Calculated properties

Task: estimate the transition-state theory on rev-vdW-DF2//r2SCAN+rVV10 result for the reaction [C4H9S]* + Si(NCO)4 → NCO* + [C4H9S]Si(NCO)3 at a full inhibitor layer of butanethiol (bound by BuSH → C4H9S* + ½ H2; 5.9 per nm²) on bare Mo(110) (1.54 nm² cell, gas at 10 Pa) (remark: not checked against measurements; from a constrained structure, not a true saddle; the top may be a constrained point on the way into the layer; with estimated vibrations).
Answer: log kb (base 10, backward reaction, s⁻¹) at 250 °C 1.8 and log10 of the reaction probability per impingement at T = 250 °C -31.6

Task: estimate the optB88-vdW//r2SCAN+rVV10 result for WOCl4 adsorbed on a full inhibitor layer of (dimethylamino)trimethylsilane (bound by SiMe3(NMe2) + H* → SiC3H9* + C2H7N; 2.7 per nm²) on amorphous Al₂O₃ with 7.2 OH per 100 Å² of surface (lateral cell area: 1.11 nm²) (remark: not checked against measurements; one patch of a glass that a learned potential made; the slab has a lower form).
Answer: adsorption energy for molecular (undissociated) adsorption, negative if favourable -0.88 eV

Q: What does transition-state theory on optB88-vdW//r2SCAN+rVV10 give for bis(hexafluoroacetylacetonato)copper adsorbed on a full inhibitor layer of (dimethylamino)trimethylsilane (bound by SiMe3(NMe2) + H* → SiC3H9* + C2H7N; 2.8 per nm²), less one molecule per cell, on amorphous SiO₂ with 4.1 OH per 100 Å² of surface (lateral cell area: 1.45 nm²) (remark: not checked against measurements; one patch of a glass that a learned potential made; the slab has a lower form; with estimated vibrations)?
A: The activation energy of non-dissociative desorption at 250 °C (Arrhenius) is 1.19 eV, the log10 of the first-order rate constant for molecular desorption in s⁻¹ at 150 °C is 4.3, the log10 of the first-order rate constant for molecular desorption in s⁻¹ at 250 °C is 7.1 and the log10 of the first-order rate constant for molecular desorption in s⁻¹ at 350 °C is 8.9.

Q: What does transition-state theory on optB88-vdW//r2SCAN+rVV10 give for the reaction Ru(acac)3 → Ru(acac)2* + acac* (Ru(acac)3 = tris(acetylacetonato)ruthenium) on bare Ru(0001) slab (1.57 nm² supercell, gas pressure 10 Pa) (remark: r2SCAN+rVV10 missed its lab check on sticking probabilities; a higher saddle may lie on the way; crowded by its periodic images; the adsorbed molecule has a nearly broken bond; the product can fall back, so it assumes a further step that takes 1 s)?
A: The log10(net TOF / s⁻¹) at 150 °C, without competing reactions is -0.9, the log10(net TOF / s⁻¹) at 250 °C, without competing reactions is -0.6, the log10(net TOF / s⁻¹) at 350 °C, without competing reactions is -0.4 and the log10(net TOF / s⁻¹) at 450 °C, without competing reactions is -0.2.

Task: estimate the rev-vdW-DF2//r2SCAN+rVV10 result for the reaction Hf(NMe2)4 → C8H23HfN4* + H* (by C-H scission; Hf(NMe2)4 = tetrakis(dimethylamido)hafnium) at a full inhibitor layer of benzoic acid (bound by PhCOOH → C7H5O2* + ½ H2; 2.0 per nm²) on bare W(110) slab (lateral cell area: 1.48 nm²) (remark: not checked against measurements).
Answer: saddle-point energy relative to the isolated reactants 0.13 eV, activation energy from the adsorbed state 0.89 eV, TS energy on the inhibited surface relative to that on the uninhibited surface, each at its best site 3.17 eV and reaction energy before product desorption, relative to the separated reactants -0.72 eV

Task: estimate the transition-state theory on HSE06-D3(BJ)//r2SCAN+rVV10 result for H2 adsorbed on amorphous Ta₂O₅ with 4.7 OH per nm², carrying the product of O-H* + MoOCl₄ → O-MoOCl₃* + HCl (lateral cell area: 1.27 nm²) (remark: not checked against measurements; one patch of a glass that a learned potential made; the precursor's own reaction is doubtful; the slab has a lower form).
Answer: activation energy of non-dissociative desorption at 250 °C (Arrhenius) 0.01 eV, log10 of the first-order rate constant for molecular desorption in s⁻¹ at 150 °C 12.8, log10 of the first-order rate constant for molecular desorption in s⁻¹ at 250 °C 12.8, log10 of the first-order rate constant for molecular desorption in s⁻¹ at 350 °C 12.8 and log10 of the first-order rate constant for molecular desorption in s⁻¹ at 450 °C 12.8

Task: estimate the rev-vdW-DF2//r2SCAN+rVV10 result for the reaction MoO2(acac)2 → MoC10H14O5* + O* (MoO2(acac)2 = bis(acetylacetonato)dioxomolybdenum) on Si(100)-(2×1) with H-Si-Si-H surface dimers (one H per dimer atom) (lateral cell area: 2.36 nm²) (remark: not checked against measurements; other bonds change too).
Answer: reaction energy before product desorption, relative to the separated reactants -1.45 eV

Q: What does r2SCAN+rVV10 give for bis(ethylcyclopentadienyl)ruthenium adsorbed on bare cubic TaN(100), distorted (1.54 nm² cell) (remark: a structure isn't fully relaxed; the ideal slab's distortion is peculiar to this cell)?
A: The adsorption-induced dipole moment per cell, positive if its positive end points away from the surface is 0.57 e Å, the adsorption-induced work function change is -0.65 eV, the shift in the adsorption energy due to zero-point vibrations is -0.02 eV and the harmonic adsorption entropy at 250 °C and 1 bar is -184 J/(mol K).

Q: What does r2SCAN+rVV10 give for the reaction HfCp(NMe2)3 → Hf(NMe2)3* + C5H5* (HfCp(NMe2)3 = (cyclopentadienyl)tris(dimethylamido)hafnium) on bare WC(0001), W termination (lateral cell area: 0.88 nm²) (remark: crowded by its periodic images)?
A: The Bader charge on the reacting W atom in the transition state is 0.97 e and the Bader charge on the reacting Hf atom in the transition state is 2.05 e.

Task: estimate the rev-vdW-DF2//r2SCAN+rVV10 result for the reaction [C5H7O2]* + RuCpEt(CO)2 → [C5H7O2]Ru(C5H5)Et(CO)* + CO (RuCpEt(CO)2 = dicarbonyl(cyclopentadienyl)(ethyl)ruthenium) at a full inhibitor layer of acetylacetone (enol) (bound by Hacac → C5H7O2* + ½ H2; 3.4 per nm²), less one molecule per cell, on bare TiN(100) (1.78 nm² cell) (remark: not checked against measurements; from a constrained structure, not a true saddle; other bonds change too).
Answer: saddle-point energy relative to the isolated reactants 2.98 eV

Q: What does ωB97M-V//r2SCAN+rVV10 give for Mo(CO)6 adsorbed on hydroxylated rutile SnO₂(110) surface, terminal OH density 4.7 nm⁻² and bridging OH density 4.7 nm⁻² (lateral cell area: 1.29 nm²) (remark: not checked against measurements; sensitive to the slab's thickness)?
A: The adsorption energy for molecular (undissociated) adsorption, negative if favourable is -0.46 eV.

Task: estimate the transition-state theory on r2SCAN+rVV10 result for the reaction Ru(acac)2(CO)2 → RuC12H14O6* (in which the surface's O-H bond parts; Ru(acac)2(CO)2 = bis(acetylacetonato)dicarbonylruthenium) on wurtzite CoO(0001) with 5.7 bridging OH per nm² (a model of cobalt's native oxide) (1.40 nm² cell, gas at 10 Pa) (remark: this method missed its lab check on sticking probabilities; a lower, reacted state exists).
Answer: Arrhenius activation energy for reaction from the adsorbed state (250 °C) 0.94 eV, log10 of the first-order pre-exponential factor for reaction of the adsorbed species in s⁻¹ at 250 °C 11.9, log10 of the surface reaction rate constant relative to the adsorbed state, k in s⁻¹, T = 250 °C 2.9, log kb (base 10, backward reaction, s⁻¹) at 250 °C 0.6 and log10 of the gross forward rate per site in s⁻¹ at 250 °C, not corrected for the reverse reaction -2.6

Task: estimate the r2SCAN+rVV10 result for the reaction O-H* + Ru(EtCp)2 → O-Ru(EtCp)* + EtCpH (Ru(EtCp)2 = bis(ethylcyclopentadienyl)ruthenium) at a full inhibitor layer of pyridine (bound by pyridine → pyridine*; 1.9 per nm²) on disordered RuO₂ layer on Ru(0001), with 3.8 OH per nm² (a model of ruthenium's native oxide) (lateral cell area: 1.57 nm²) (remark: an unconfirmed saddle; one patch of a glass that a learned potential made; the reference layer relaxed to a lower form).
Answer: Bader charge on the reacting O atom in the transition state -1.02 e, Bader charge on the reacting H atom in the transition state 0.40 e, Bader charge on the reacting Ru atom in the transition state 0.96 e and Bader charge on the reacting C atom in the transition state -0.16 e

Task: estimate the r2SCAN+rVV10 result for the reaction MoCl5 → MoCl4* + Cl* on bare β-Mo2N(001) (lateral cell area: 1.44 nm²) (remark: not checked against measurements; its electronic state is in doubt; r2SCAN+rVV10's magnetism here may be an artefact; the slab has a lower form).
Answer: adsorbed-product state energy with respect to the isolated reactants (with annealing of the surface) -7.79 eV

Task: estimate the rev-vdW-DF2//r2SCAN+rVV10 result for the reaction Mn(EtCp)2 → Mn(EtCp)* + EtCp* (Mn(EtCp)2 = bis(ethylcyclopentadienyl)manganese) on bare Cu(111) slab (lateral cell area: 0.88 nm²) (remark: r2SCAN+rVV10 missed its lab check on barriers; crowded by its periodic images; the gas's spin state is unsure).
Answer: saddle-point energy relative to the isolated reactants -1.22 eV

Q: What does transition-state theory on optB88-vdW//r2SCAN+rVV10 give for the reaction O-H* + HfCl4 → O-HfCl3* + HCl at a full inhibitor layer of 1,3-dimethylimidazol-2-ylidene (bound by IMe + H* → C5H9N2*; 0.8 per nm²) on amorphous HfO₂ with 6.7 OH per 100 Å² of surface (1.19 nm² supercell, gas pressure 10 Pa) (remark: not checked against measurements; from a constrained structure, not a true saddle; one patch of a glass that a learned potential made; the products lie above the transition state; with estimated vibrations)?
A: The log10(net TOF / s⁻¹) at 150 °C, without competing reactions is -4.2, the log10(net TOF / s⁻¹) at 250 °C, without competing reactions is -0.5 and the log10(net TOF / s⁻¹) at 350 °C, without competing reactions is 1.8.